Computed values

Formula & Symmetry & Functional & net spin moment with SOC [μB per formula unit] \\
\hline
Ba$_9$Bi$_3$N$_2$ & P-3m1 & r2SCAN+rVV10 & 0.90 \\
Fr$_2$I$_6$InO$_{18}$ & R-3 & r2SCAN & 0.98 \\